Calculated properties

organosilicate glass (SiCOH) with 25% of the bridging O atoms replaced by CH2 (Si32C16O48H32 supercell), one Xe atom, bottleneck ring of one model cell (10 Si, 3 C, 7 O), center-to-nearest-atom distance 1.27 Å in the undisturbed glass, minimum contact distance 2.57 Å (Xe···H) by r2SCAN on r2SCAN+rVV10 geometries (remark: not checked against measurements; the glass is a bond-switching model) -> permeation energy barrier ΔE_perm (top of the easiest pathway through the glass, with the free gas as zero) 2.30 eV, diffusion barrier (highest point on the lowest-barrier path through the glass, relative to the lowest-energy site) 2.40 eV
amorphous InZnO_x (In/Zn = 1/5), Zn atom (bonded to 4 O at 1.92 to 2.13 Å), undefected host, quenched structure no. 1 by LAK on r2SCAN geometries (remark: such values missed their lab check; a learned potential made the glass) -> C_Q(⁶⁷Zn) 30.9 MHz
polar orthorhombic (Pca21) Hf0.5Zr0.5O2 with Sr on 6.25% of the cation sites and compensating vacancies on 3.12% of the O sites, stress-free, one quasi-random Hf15Zr15Sr2O62 cell, uniform polarization reversal with the polar and spacer layers swapping roles by DFT (PBEsol) (remark: not checked against measurements) -> energy barrier to polarisation reversal, ΔE_b 53.5 meV per formula unit, energy of the polarization-reversed state with respect to the starting state, for a fixed dopant arrangement 51.3 meV per formula unit, half of the polarisation reversal 2P_s along the c-axis 42.6 μC/cm²
the second transition state in the aqueous cleavage of the Ge-O bond of GeH3-OH by HF with H3O⁺, 3 further explicit waters, etchant at 1 mol/L, its parts already together, associative path; at this point: Ge-O breaks by ωB97M-V/SMD//B3LYP-D4 -> IAO atomic charge at the Ge centre 0.89 e, leaving O atom charge (IAO) -0.76 e
C49 hafnium disilicide, relaxed using the r2SCAN functional, c the shortest axis and b the longest by r2SCAN + Boltzmann transport with a constant relaxation time (remark: this method missed its lab check on Hall coefficients for a constant mean free path; so anisotropic that a polycrystal's value can lie far from the mean) -> low-field ordinary Hall constant at 295 K for a field applied along the a direction (positive if hole-like) -17.0 ×10⁻¹⁰ m³/C, normal Hall coefficient at 295 K (low field along b, negative for n-type conduction) -2.24 ×10⁻¹⁰ m³/C, ordinary Hall coefficient R_0 in the low-field limit (T = 295 K, H ∥ c, negative for electrons) -19.8 ×10⁻¹⁰ m³/C, ordinary Hall coefficient R_0 in the weak-field limit at 295 K, averaged over directions (negative for electron-like carriers) -13.0 ×10⁻¹⁰ m³/C
non-crystalline SiO2, one triplet O2 molecule by transition-state theory on r2SCAN+rVV10 (remark: a learned potential made the glass; the search can miss sites where the gas takes an electron or reacts; uncertain by an order of magnitude or more) -> log10 permeability in mol/(m s Pa) at 200 °C (dilute-gas limit, median of 5 cells) -20.8, log10 permeability in mol/(m s Pa) at 400 °C (dilute-gas limit, median of 5 cells) -19.1, log10 permeability in mol/(m s Pa) at 900 °C (dilute-gas limit, median of 5 cells) -17.3
the gas-phase dissociative ionization e⁻ + HfCp2Me → HfCp2 + CH3⁺ + 2 e⁻ by r2SCAN-D4//ωB97X-D3(BJ) (remark: not checked against measurements; a ground state's spin is unsure) -> thermodynamic threshold (T = 0 K) 13.15 eV
Cu segregant at the Ti-terminated Mo(110)/TiN(111) coincidence interface, one solute atom per 0.98 nm², with TiN strained 0.2% and -2.7% to fit a 14:13 surface-cell match at 0.8° rotation by r2SCAN meta-GGA (remark: not checked against measurements; an idealized interface, with no sites tried inside the TiN) -> free-surface segregation energy in molybdenum, solute on the Mo fracture surface, referenced to a bulk substitutional site (negative if bound) -0.88 eV